PBEsol ΔSCF on r2SCAN geometries gives a vacancy of Ca in CaF2 (space group Fm-3m) (charge -2, atom: Ca with 8 F at 2.25 to 2.40 Å, 3.8 Å from the defect) (remark: such values missed their lab check, which had only other elements) a core-level Ca 2p binding-energy shift (relative to the perfect crystal) of -1.06 eV.